α-cristobalite SiO2(101) with 2.4 OSiMe3 and 2.4 OH per nm², band of the O-H stretch of OH bonded to Si (2 modes per cell) at the reacting site before the step O-H* + HfCl4 → O-HfCl3* + HCl, 1.6 nm² cell by r²SCAN+rVV10 (remark: such values missed their lab check in r2SCAN+rVV10; one of several forms of this termination) -> harmonic freq. (intensity-weighted avg.) 3793 cm^-1, anharmonic wavenumber estimated from a Morse potential 3605 cm^-1, ν̃_harm with H replaced by ²H 2762 cm^-1
amorphous InZnO_x (In/Zn = 1/1), Zn atom (bonded to 4 O at 1.93 to 2.00 Å), defect-free, quenched sample 7 by r2SCAN meta-GGA (remark: such values missed their lab check; a learned potential made the glass) -> ⁶⁷Zn NMR quadrupolar coupling parameter C_Q 16.9 MHz, quadrupole asymmetry parameter η 0.45
Re [P6_3/mmc], substrate-free layer, 2.95 nm thick, parallel to the (10-11) plane, 28 atomic layers, both faces Re-terminated and cut 0.35 Å above the next layer, 300 K, current along [1-210] by PBEsol on rescaled r²SCAN geometries (remark: not checked against measurements) -> ballistic conductance per unit width for a Fermi level shift of -0.2 eV 36.7 G₀/nm, ballistic conductance per unit width for a Fermi level shift of -0.1 eV 36.3 G₀/nm, ballistic conductance per unit width for a Fermi level shift of +0.1 eV 36.2 G₀/nm, ballistic conductance per unit width for a Fermi level shift of +0.2 eV 36.2 G₀/nm
amorphous InGaO_x (In/Ga = 2/1), In atom (with a share of the trapped electrons; neighbours O at 2.15, 2.22, 2.23 and 2.55 Å; nearest metal In at 3.05 Å; 1.82 Å from the defect) at an O vacancy with one H 4.3 Å away (charge -1; as H on metal; the missing O was bonded to 2 In and 1 Ga; the metals nearest to the vacant site are In at 1.8 Å, In at 2.0 Å, In at 2.2 Å, In at 2.3 Å and In at 3.8 Å) by r2SCAN meta-GGA (remark: not checked against measurements; a learned potential made the glass; it may ionize in a larger cell; metals trap two of the electrons, and in HSE06 such forms are almost never as stable as charge +1; without the cell's charged background, about 0.2 eV higher per unit of positive charge; with the core hole its sign may differ) -> In 1s binding energy shift in the initial-state approximation, relative to the In mean in the pristine film 0.65 eV, initial-state In 1s core-level shift (CLS) from the same atom's binding energy in the pristine structure 0.14 eV
gas-phase ligand exchange Nb((CH3)3CN)(N(CH3)2)3 + Al(CH3)2Cl → Nb((CH3)3CN)(N(CH3)2)2Cl + Al(N(CH3)2)(CH3)2 by ωB97X-D3(BJ) -> molar reaction entropy ΔrS at T = 298 K and p = 1 bar -0.2 J/(mol K), ΔZPVE from reactants to products 3.1 kJ mol⁻¹
β-Si3N4(0001) bearing 6.0 NH2 groups and 6.0 NH groups per nm², reaction N-H* + Mn(EtCp)2 → N-Mn(EtCp)* + EtCpH (first ligand exchange), 1.50 nm² cell by transition-state theory on RPBE//r²SCAN+rVV10 (remark: r2SCAN+rVV10 missed its lab check on barriers; a higher saddle may lie on the way; a spin crossing wasn't calculated) -> log10 of the rate coefficient in s⁻¹ for crossing the barrier out of the adsorbed state at 100 °C -15.6, log10 of the rate coefficient in s⁻¹ for crossing the barrier out of the adsorbed state at 200 °C -9.4, log10 of the rate coefficient in s⁻¹ for crossing the barrier out of the adsorbed state at 300 °C -5.4, log10 of the rate coefficient in s⁻¹ for crossing the barrier out of the adsorbed state at 400 °C -2.5
zinc-blende SiGe [F-43m], V(Si)–B(Ge) complex, an ordered alloy, charge +1, C3v symmetry, local vibrational mode: the highest of 4, 2-fold degenerate by r2SCAN meta-GGA -> ¹¹B→¹⁰B isotope shift of the harmonic frequency for the defect's B atom 26.1 cm^-1
Si3N4 on polar GaN surfaces, N atom (bonded to 4 Ga at 1.92 to 1.97 Å; 3.2 Å from the defect's centre; 6.0 Å into the GaN from the interface at the N face (000-1) of GaN) at an N vacancy (charge +1; 6.0 Å into the GaN from the interface at the N face (000-1) of GaN) in a stack by r²SCAN ΔSCF on HSE06 geometries (remark: atoms' shifts narrowly missed their lab check; one small model of the interface) -> N 1s XPS chemical shift relative to the average binding energy inside defect-free GaN 0.41 eV
adsorbate-free β-Ga2O3(010), reaction GaCl3* + PEt3(g) → GaCl3(PEt3)* at a top Ga atom (originally bonded to 3 O), 1.37 nm² cell by rev-vdW-DF2//r²SCAN+rVV10 (remark: not checked against measurements; a state may be metastable; the surface is metastable, as it has a lower form) -> reaction energy of the ligand uptake step -1.14 eV
gaseous Cr(CO)3(SMe2), name: tricarbonyl(dimethyl sulfide)chromium by ωB97M-V//ωB97X-D3(BJ) (remark: not checked against measurements; a ground state's spin is unsure) -> adiabatic ionization energy 5.49 eV
reaction IrCl(CO)3* → IrCl(CO)2* + CO* on Si-terminated IrSi(011) (axes b < a < c) precovered with 10.2 H per nm², 1.57 nm² cell by harmonic transition-state theory on optB88-vdW//rev-vdW-DF2 (remark: the same calculation in rev-vdW-DF2 missed its lab check on clean surfaces' barriers; the layer rearranges into a higher form than its reference, and a lower one may exist; may be too fast, as any rise to the separated fragments isn't counted) -> log10 of the forward rate coefficient in s⁻¹ at 200 °C 12.3, log10 of the forward rate coefficient in s⁻¹ at 300 °C 12.4, log10 of the forward rate coefficient in s⁻¹ at 400 °C 12.4, log10 of the unblocked reaction probability per gas-surface encounter at 300 °C (no blocking by the layer) 0.0
rhombohedral perovskite AlLaO3, H(i)–Hf(Al) complex, charge +1, C1 symmetry by r2SCAN meta-GGA (remark: may depend on the cell's size and k-points) -> d(H–O) at the defect 1.539 Å, net spin magnetic moment 1 μB
tetragonal rutile SnO2, Zn(Sn)–N(O) complex, charge 0, spin 1/2, about C1 symmetry, nucleus: Sn with 6 O at 2.02 to 2.27 Å, 3.12 Å from the atom with the most spin by PBEsol on HSE06 geometries (remark: the isotropic part lacks core polarization) -> a_iso(¹¹⁹Sn) -358 MHz, A_dip(¹¹⁹Sn) (A∥ = A_iso + 2A_dip) -17.7 MHz
baddeleyite-type HfO2, Cu(i)–La(Hf) complex, charge +1, spin 1/2, about C1 symmetry, nucleus: O with 1 Cu at 1.92 Å and 3 Hf at 2.13 to 2.21 Å, 1.92 Å from the atom with the most spin by HSE06 hybrid DFT -> isotropic part of the ¹⁷O hyperfine tensor -40.6 MHz, anisotropic part b of the ¹⁷O hyperfine interaction (A∥ = a_iso + 2b) -16.9 MHz, ¹⁷O NQCC -3.25 MHz, η 0.86, site spin magnetisation (Voronoi-cell integration) 0.093 electrons, s-orbital spin population in the atom's PAW sphere 0.005 electrons
gaseous GeN, name: germanium mononitride by G0W0@ωB97X-D3(BJ)//ωB97X-D3(BJ) (remark: not checked against measurements) -> electron binding energy of occupied level 7, numbered downward from the highest with degenerate levels taken together 22.6 eV, electron binding energy of occupied level 8, numbered downward from the highest with degenerate levels taken together 24.1 eV
amorphous In-Zn oxide (In:Zn = 2:1), O atom (neighbours Zn at 2.06 Å (which has 4 O), In at 2.14 Å (3 O), In at 2.18 Å (6 O), In at 2.22 Å (6 O); 2.82 Å from the defect) at an O vacancy holding one H (charge -1; as H on metal; the missing O was bonded to 3 In; nearest metals In at 1.8 Å, In at 2.1 Å, In at 2.7 Å, In at 3.5 Å and In at 3.6 Å) by HSE06 on r²SCAN geometries (remark: such values missed their lab check; a learned potential made the glass; it may ionize in a larger cell; metals trap two of the electrons, and in HSE06 such forms are almost never as stable as charge +1; the sign means little, as η is near 1) -> ¹⁷O NMR quadrupolar coupling parameter C_Q 1.26 MHz, quadrupole asymmetry parameter η 0.93
amorphous Ta2O5 with 4.7 OH groups/nm², C atom (in CH3AlCl; bonded to 3 H and Al) of the adsorbed product of the step O-H* + AlMe2Cl → O-AlMeCl* + CH4, coverage 0.79 per nm² by PBEsol ΔSCF on r²SCAN+rVV10 geometries (remark: not checked against measurements; one small patch, and a learned potential made the glass; the surface is metastable, as it has a lower form; the product may have lower forms) -> C 1s XPS chemical shift vs. gas-phase Al(CH3)2Cl (its C bonded to 3 H and Al) -2.32 eV
the reaction TaBr5* → TaBr4* + Br* on Si-terminated TaSi2(10-12) precovered with 13.8 H per nm², 1.53 nm² cell by harmonic transition-state theory on RPBE//rev-vdW-DF2 (remark: it may split as it lands; may be too fast, as any rise to the separated fragments isn't counted; the reactant is unbound in this method, so this means little) -> log10 of the forward rate coefficient in s⁻¹ at 200 °C 5.4, log10 of the forward rate coefficient in s⁻¹ at 300 °C 6.6, log10 of the forward rate coefficient in s⁻¹ at 400 °C 7.5
Ge [Fd-3m], Li interstitial at the Lomer dislocation, Burgers vector 1/2⟨110⟩, line along ⟨110⟩, glide plane (001), core structure: 5/7 ring, one defect per 16.1 Å of line by dielectric-dependent r²SCAN hybrid on r²SCAN geometries (remark: the same calculation in r2SCAN missed its lab check in Si; an electronic state is unsure; the crystal between the cell's cores is strongly sheared) -> Eb to the dislocation (q = +1, Eb > 0 attractive) 0.34 eV
CH3OH* dissociation to CH3O* + H* on Cl/Mo(110) with 8.9 Cl atoms/nm², 1.12 nm² cell by r²SCAN+rVV10//rev-vdW-DF2 (remark: the same calculation in rev-vdW-DF2 missed its lab check on clean surfaces' barriers; the layer rearranges into a higher form than its reference, and a lower one may exist) -> transition-state energy relative to the separately adsorbed products 1.74 eV
TiB2 [P6/mmm], vacancy-assisted Sc migration, on Ti's site, paired with a vacancy of Ti, rich limits set by the pure elements or spontaneous vacancies, ignoring other compounds by RPBE on r²SCAN geometries (remark: the same calculation in r2SCAN missed its lab check; may not be converged with the cell's size; diffusion in real samples may be far faster) -> Q with thermal equilibrium vacancies (Ti-rich limit) 10.78 eV, Q with thermal equilibrium vacancies (B-rich limit) 7.67 eV
missing oxygen atom near the interface of o-Hf0.5Zr0.5O2(100) on a-Al2O3, 2.3 Å into the amorphous Al2O3 from interface 1, total charge 0, reaction: the O vacancy + H2 → 2 H on its cations by HISS (remark: one path at one site in one model; not checked against measurements) -> forward barrier height 0.96 eV, reverse activation energy 2.26 eV, reaction energy, ΔE -1.30 eV
titanium substituting for Sc at the Σ3 (112)[1-10] symmetric tilt grain boundary in L1₂ Al3Sc, 0.61 solute atoms per nm² by r2SCAN meta-GGA -> minimum Ti-Al distance 2.70 Å, Q_Bader of solute Ti 0.86 e, segregation-induced normal expansion of the grain boundary, relative to the undecorated boundary -0.03 Å
wurtzite CdSe [P63mc], Bi on Cd's site by r²SCAN+rVV10 with HSE06 band edges (remark: a further charge may be stable) -> most positive thermodynamically stable charge state 1 e, q_min (lowest stable charge state) 0.00 e
Au self-diffusion along the Σ5 (210)[001] symmetric tilt grain boundary in fcc Au by RPBE (remark: the same calculation in r2SCAN missed its lab check) -> Em(V_Au) along [001] 0.23 eV, Em(V_Au) along [1-20] 0.25 eV
O vacancy near an interface of the Hf0.5Zr0.5O2/SiO2/Si(001) stack, 2.6 Å into the amorphous SiO2 from interface 4, the lower (001) face of Si against SiO2, at a site bonded to 2 Si by HSE06 hybrid DFT (remark: one site in one model; includes a wider rearrangement of the stack; not converged with the cell's size; this method missed its lab check) -> +2/0 CTL with respect to the VBM of Si 0.02 eV, (+2/0) charge transition level below the CBM of Si 1.11 eV, +2/0 trap level above the valence band edge of amorphous Hf0.5Zr0.5O2 3.30 eV, EC − Et (+2/0, a-Hf0.5Zr0.5O2) 2.00 eV, +2/0 trap level above the valence band edge of amorphous SiO2 3.83 eV, EC − Et (+2/0, a-SiO2) 3.64 eV
Mo3Si [Pm-3n], Ti(i) center by PBEsol on r²SCAN geometries (remark: not checked against measurements; it pushes an atom of Mo off its site) -> solution energy of Ti relative to bulk Ti 6.57 eV
HCOOH(a) → COOH(a) + H(a) on Ru(10-15) precovered with 1.2 2,3-dimethylbutadiene/nm², 1.69 nm² cell, dmbd: 2,3-dimethylbutadiene by harmonic transition-state theory on rev-vdW-DF2 (remark: this method missed its lab check on clean surfaces' barriers) -> common logarithm of the rate constant of the back reaction in s⁻¹ per site, at 300 °C and unit coverages 2.4
gaseous Rh(CNMe), name: (methyl isocyanide)rhodium by binary-encounter-Bethe (BEB) theory on G0W0 levels//ωB97X-D3(BJ) (remark: not checked against measurements) -> total electron ionization cross section at 8 eV 0.487 Å², total electron ionization cross section at 10 eV 1.90 Å², total electron ionization cross section at 12 eV 3.23 Å², total electron ionization cross section at 15 eV 5.26 Å², total electron ionization cross section at 20 eV 8.36 Å², total electron ionization cross section at 30 eV 12.4 Å²
gas-phase addition Mo((CH3)3CN)2(N(CH3)2)2 + BH3 → MoH(BH2NC(CH3)3)((CH3)3CN)(N(CH3)2)2 by transition-state theory with Eckart tunneling on PW6B95-D3(BJ)//ωB97X-D3(BJ) (remark: not checked against measurements; in ωB97M-V at 300 °C it's limited by collisions, so only an upper bound; overstated, as the saddle lies below the reactants; may be far slower at low pressure; the pair may be trapped as a complex) -> log₁₀ of the second-order rate constant (cm³ molecule⁻¹ s⁻¹) in the infinite-pressure limit at 100 °C -9.2, log₁₀ of the second-order rate constant (cm³ molecule⁻¹ s⁻¹) in the infinite-pressure limit at 200 °C -9.2, log₁₀ of the second-order rate constant (cm³ molecule⁻¹ s⁻¹) in the infinite-pressure limit at 300 °C -9.2, log₁₀ of the second-order rate constant (cm³ molecule⁻¹ s⁻¹) in the infinite-pressure limit at 400 °C -9.5
amorphous Ga-Zn oxide (Ga:Zn = 1:5), O atom (bonded to 2 Ga and 2 Zn; 3.13 Å from the defect) at an O vacancy holding one H (charge +1; as H on metal; the missing O was bonded to 1 Ga and 2 Zn; nearest metals Zn at 1.7 Å, Zn at 1.8 Å, Ga at 2.9 Å, Zn at 3.0 Å and Zn at 3.5 Å) by LAK on r²SCAN geometries (remark: such values missed their lab check; a learned potential made the glass) -> ¹⁷O NMR quadrupolar coupling parameter C_Q -1.66 MHz
Al_In with added F near the a-HfO2/a-In2O3 interface, 3.0 Å into the amorphous In2O3 from interface 1 by TASK (remark: one site in one model; shallow levels aren't counted; includes a wider rearrangement of the stack) -> equilibrium charge state for EF = E_VBM of a-In2O3 1 e, charge state of lowest formation energy at the conduction band minimum of amorphous In2O3 -1 e